Hf$_3$Ni$_2$Si$_3$ (Cmcm) by PBE → electronic density of states near the Fermi level (within about 0.4 eV) 0.481 states/eV per atom